With r2SCAN+rVV10, we obtain for an isolated Cu adatom on Ta(110) with 25% Mg in the top layer (remark: not checked against measurements; the added element's arrangement is assumed) a barrier for replacement of a surface-layer atom by the adatom (exchange process) of 1.005 eV.
With r2SCAN+rVV10, we obtain for a single Mo adatom on Mo(110) with Ir in a quarter of its top layer (remark: not checked against measurements; the added element's arrangement is assumed) a barrier for replacement of a surface-layer atom by the adatom (exchange process) of 1.795 eV.
Calculations on an isolated Co adatom on Cu(100) with 25% Cr in the top layer with DFT (PBEsol) (remark: not checked against measurements; the added element's arrangement is assumed) yield a barrier for replacement of a surface-layer atom by the adatom (exchange process) of 0.859 eV.
With r2SCAN+rVV10, we obtain for Al adatom (single) on Al(111), top layer Al_3Pd in composition (remark: not checked against measurements; a lower route may have been missed; the added element's arrangement is assumed) a barrier for replacement of a surface-layer atom by the adatom (exchange process) of 0.415 eV.